When Ga₈SbBr₈Cl₇ (P1, No. 1) is calculated with rev-vdW-DF2, the formation energy is -0.8 eV per atom. When Ti₆ON₂ (P3̄1m, No. 162) is calculated with r²SCAN, the formation energy is -1.6 eV per atom. We ran r²SCAN on HgTiTeO6 (R3) and found that its formation energy is -1.6 eV per atom. Measurements on Al2Si2O7 (metakaolinite) find a formation enthalpy of -3341 kJ/mol (298 K). We ran r²SCAN on Al₂Si₂O₇ (P3̄1m, No. 162) and found that its formation energy is -3.1 eV per atom. When In₅SnSb₃Te (P1, No. 1) is calculated with HSE06+D3, the formation energy is -0.1 eV per atom. When ordered Ga₀.₂₅Al₀.₇₅N (P3m1, No. 156) is calculated with r²SCAN, the formation energy is -1.4 eV per atom. When Li₄Ho₃ScTe₈ (P3̄m1, No. 164) is calculated with r2SCAN+rVV10, the formation energy is -1.5 eV per atom. When Ti₉O₁₇ (Cm, No. 8) is calculated with r²SCAN, the formation energy is -3.3 eV per atom. When PbSi₂₃ (P3m1, No. 156) is calculated with r²SCAN, the formation energy is 0.1 eV per atom. We ran r2SCAN+rVV10 on CsTa₃Ni₄Sb₂ (P4/nmm, No. 129) and found that its formation energy is -0.2 eV per atom. We ran r2SCAN+rVV10 on GaThTe₃ (R3̄, No. 148) and found that its formation energy is -0.9 eV per atom. We ran r²SCAN on Zr₂TiGeO₈ (I4̄2m, No. 121) and found that its formation energy is -3.1 eV per atom.